Calculated properties

crystal, symmetry, case, method, remark, defect formation enthalpy ΔHf [eV]
HfPd9Bi2, P4/mmm, "neutral N interstitial (N(i)), supercell size: 24 atoms, reference: pure elements", PBEsol, -, 1.26
Hf3NbC4, Cmmm, "neutral C interstitial (C(i)), supercell size: 32 atoms, reference: pure elements", OFR2, doubtful: it includes the strain energy of another functional's geometry, 4.38
La2MnPt3As4, P-4m2, "neutral As vacancy (V(As)) (site 2 of 3), supercell size: 30 atoms, reference: pure elements", HSE06, not the ground state; doubtful: it includes the strain energy of another functional's geometry, 0.35
Cs2KIrH6, Fm-3m, "neutral K antisite on the Cs site (K(Cs)), supercell size: 40 atoms, reference: pure elements", vdW-DF2, -, 0.12
Pt5Ag3, Cmmm, "neutral Pt vacancy (V(Pt)) (site 3 of 3), Pt-rich case, periodic cell with 32 atoms", PET-OMat-S (machine-learned potential), -, 0.97
Y6GaSb2, P31m, "neutral Sb vacancy (V(Sb)), supercell size: 27 atoms, reference: pure elements", PBEsol, -, 3.84
KCu4S3, P4/mmm, "neutral S interstitial (S(i)), supercell size: 32 atoms, reference: pure elements", LDA, doubtful: it includes the strain energy of another functional's geometry, 0.99
Ni2SnSb, P-6m2, "neutral Sn vacancy (V(Sn)), supercell size: 32 atoms, reference: pure elements", HSE06, doubtful: it includes the strain energy of another functional's geometry, 2.80